{"compound": "YCo2BSi", "space_group": "I4mm", "method": "DFT-HSE06", "K0 [GPa]": 145}
{"compound": "Sr-Mg-Zn-Al compound SrMgZn2Al2", "space_group": "P-3m1", "method": "DFT-PBEsol", "volume [Å³/atom]": 21}
{"compound": "CsKBrI", "space_group": "R3m", "method": "SCAN+rVV10", "ΔEf [eV atom⁻¹]": -2.0}
{"compound": "BaSrF4", "space_group": "P4/mmm", "method": "SevenNet-l3i5 (machine-learned potential)", "C44 [GPa]": 27.23, "Voigt-Reuss-Hill Poisson ratio ν_VRH": 0.301, "polycrystalline longitudinal elastic wave velocity vl [km/s]": 4.761, "polycrystalline transverse sound velocity [km/s]": 2.539, "Debye temperature from elastic constants [K]": 318.5}